Computed values

amorphous HfO2 with 6.7 F atoms/nm², O atom (bonded to C) of intact adsorbed CO2, at a coverage of 0.84/nm² by r2SCAN+rVV10 (remark: one small patch, and a learned potential made the glass; the surface is metastable, as it has a lower form; a bond of the surface opens) => bond length d(O-C) 1.15 Å, height relative to the topmost heavy atom of the surface before adsorption 0.7 Å